Computed values

Formula, Space group, Method, Result
BaCaBiH, P4/nmm, r2SCAN+rVV10 shifted to the HSE06 gap, refractive index extrapolated to infinite wavelength 2.79; high-frequency dielectric constant ε∞ 7.80; refractive index n (λ = 589 nm) 3.47; optical birefringence (λ → ∞) 0.132; Δn(589 nm) 0.681; direct optical absorption onset E_onset at 1 μm⁻¹ 1.62 eV
V6SnAs, Pm-3, DFT (r2SCAN), lightness in the CIE L*a*b* color space 82; redness (a*) 2; b* (CIELAB color) 2; colour coordinate C* (CIELAB) 2